Computed values

According to PBEsol ΔSCF on r2SCAN+rVV10 geometries, a Ru atom (in C5H5Ru; bonded to 5 C, and to 4 Al of the surface) of the adsorbed product of the step RuCp2 → Ru(C5H5)* + C5H5* on uncovered (111) face of aluminum (0.91 nm⁻² coverage) (remark: not checked against measurements; the product may have lower forms; less sure for a transition metal in a compound) has a core-level Ru 3d5/2 binding-energy shift (relative to Ru bonded to 10 C in gaseous RuCp2, after adding the adsorbate-free surface's work function) of -2.27 eV.